a bilayer of SnSSe (S-Sn-Se from the bottom) on SnSSe (Se-Sn-S from the bottom) with its upper layer shifted 1/6 of the cell's long diagonal from AcB BcA stacking, sites lettered from the bottom, anions in capitals, AcB CaB is at 1/3 | r2SCAN+rVV10 (remark: not checked against measurements) | energy relative to AcB CaB stacking: 54.87 meV per unit cell | perpendicular distance between facing atomic planes of neighbouring layers: 3.479 Å | electrostatic potential difference (vacuum above minus vacuum below): -2.5 mV
amorphous In-Ga oxide (In:Ga = 1:2), O atom (neighbours Ga at 1.80 Å (which has 4 O), Ga at 1.92 Å (4 O), In at 2.22 Å (6 O); 3.12 Å from the defect) at an O vacancy (charge 0; the missing O was bonded to 3 Ga; nearest metals Ga at 1.5 Å, Ga at 1.6 Å, Ga at 2.6 Å, In at 3.1 Å and Ga at 3.4 Å), 1 eV broadening, energy scale calibrated to ZnO's measured peak | r2SCAN with a full core hole (remark: such values missed their lab check; a learned potential made the glass) | rising-edge energy at 0.25 Mb in the O K-edge absorption spectrum: 532.42 eV | centre of gravity of the oxygen K-edge X-ray absorption spectrum over 528–548 eV: 538.71 eV | X-ray absorption peak energy Ep (O K edge, 1st of 4 peaks): 534.1 eV | O K-edge NEXAFS peak energy (2nd peak out of 4): 536.2 eV | energy position of peak 3 of 4 in the O K-edge absorption spectrum: 538.1 eV | E_peak (O K-edge XAS, peak 4 of 4): 547.1 eV
short-circuited Co(0001)/HfO2(111)/Co(0001) capacitor with a polar Pca2_1 film, 6 cation planes thick, hcp Co strained to fit the film, abrupt single-domain model, polarization counted from cubic fluorite | r2SCAN+rVV10 (remark: not checked against measurements; an electrode reconstructed) | out-of-plane zero-field polarization of the structure at the film center, relative to cubic fluorite: 33.4 μC/cm² | electric displacement D at the film center: 33.8 μC/cm² | out-of-plane strain at the film center relative to bulk with the same in-plane lattice parameters: -0.1 %
amorphous oxide of In and Ga in the atomic ratio 1:1, O atom (bonded to 3 Ga at 1.85 to 1.95 Å), defect-free, quenched sample 5 | r²SCAN (remark: such values missed their lab check; a learned potential made the glass) | C_Q(¹⁷O): 5.23 MHz | electric field gradient asymmetry parameter: 0.58
Aurivillius-phase SrBi2Ta2O9 (Cmc21), magnesium-on-bismuth substitution | r²SCAN (remark: this charge state isn't settled) | nearest-neighbor Mg-O distance (charge state +3): 1.96 Å | off-center displacement of Mg (charge state +3): 0.50 Å
amorphous oxide of In and Zn in the atomic ratio 2:1, O atom (of a hydroxyl; neighbours In at 2.21 Å (which has 6 O), In at 2.23 Å (5 O); H at 0.986 Å; 0.99 Å from the defect) at an O vacancy holding two H (charge +2; as one H on metal and a hydroxyl; the missing O was bonded to 4 In; nearest metals In at 1.9 Å, In at 2.0 Å, In at 2.4 Å, In at 2.6 Å and In at 3.3 Å) | HSE06 on r2SCAN geometries (remark: such values missed their lab check; a learned potential made the glass; includes a lasting rearrangement of the glass) | C_Q(¹⁷O): 6.01 MHz | electric field gradient asymmetry parameter: 0.66
bare Pt(111), F atom (bonded to Pt of the surface; one of 2 alike) of reacted NF3 (split into FN (on Pt) and 2 × F (on Pt)), coverage 0.94 per nm² | r2SCAN+rVV10 (remark: other products may be lower) | fluorine–platinum bond distance to the surface: 1.95 Å | height above the topmost non-hydrogen atom of the adsorbate-free surface: 2.0 Å
Ta (Im-3m), diffusion of interstitial bromine | RPBE + harmonic transition-state theory on rescaled r2SCAN geometries and vibrations (remark: not checked against measurements; most of the impurity would be trapped at vacancies, so a measured diffusivity would be lower) | log₁₀[D(100 °C)/(m² s⁻¹)]: -15.2 | log₁₀[D(400 °C)/(m² s⁻¹)]: -11.5 | log₁₀[D(800 °C)/(m² s⁻¹)]: -9.8 | activation energy for diffusion from the Arrhenius slope at 400 °C: 0.61 eV | base-10 logarithm of the Arrhenius prefactor for diffusion in m²/s at 400 °C: -6.9
Al-substituted polar orthorhombic Hf0.5Zr0.5O2 with Al on 6.25% of cation sites and 1.56% of the O sites vacant to compensate it, (001) film at +1% biaxial strain, one quasi-random Hf15Zr15Al2O63 cell, lowest unconstrained path found for polarization reversal in 32 formula units | HSE06 on r2SCAN+rVV10 geometries | calculated energy band gap (at the transition state): 4.97 eV
an antiparallel bilayer of CdI2-type ZnBr2 on GaSe in AbbA CbA stacking, sites lettered from the bottom, anions in capitals, strained to a common lattice | rev-vdW-DF2 (remark: not checked against measurements) | electrostatic potential difference (vacuum above minus vacuum below): 85.1 mV | wavenumber of the rigid-layer shear mode: 13.7 1/cm | interlayer breathing mode of rigid layers: 26.2 1/cm
gaseous AlH(CF3), name: hydrido(trifluoromethyl)aluminium | binary-encounter-Bethe (BEB) theory on G0W0 levels//ωB97X-D3(BJ) (remark: not checked against measurements) | total electron-impact ionization cross section Q_ion(10 eV): 0.139 Å² | total electron-impact ionization cross section Q_ion(12 eV): 0.412 Å² | total electron-impact ionization cross section Q_ion(15 eV): 0.987 Å² | total electron-impact ionization cross section Q_ion(20 eV): 2.46 Å² | total electron-impact ionization cross section Q_ion(30 eV): 5.07 Å² | total electron-impact ionization cross section Q_ion(50 eV): 7.47 Å²
O_i near the a-SiO2/a-InGaZnO4 interface, 3.7 Å into the amorphous InGaZnO4 from interface 1, bonded to 1 O at charge +2, bonded to 2 Ga + 1 In at charge -2 | TASK (remark: one site in one model; includes a wider rearrangement of the stack; the defect moves or rebonds away from this site; its depth differs with its charge; the same calculation in HSE06 missed its lab check) | effective correlation energy U_eff at charge state 0: 0.97 eV